DFT results

With transition-state theory on r2SCAN+rVV10 (no better than guessing on published processes), we obtain for the initial uptake of SiH4 with no inhibitor on 2×1 reconstruction of Si(100) saturated with one H per dimer atom, compared against amorphous SiO2 carrying 4.1 OH per nm² (precursor gas at 10 Pa) (remark: this method missed its lab check on sticking probabilities; first steps on ideal surfaces, not a film's selectivity; one patch of a glass that a learned potential made; the slab has a lower form; this approach missed its lab check on selectivity) a log10 of the uptake rate on H-terminated Si over that on SiO2 (400 °C) of -6.7, a log10 of the uptake rate on H-terminated Si over that on SiO2 (500 °C) of -5.6 and a log10 of the uptake rate on H-terminated Si over that on SiO2 (600 °C) of -4.8.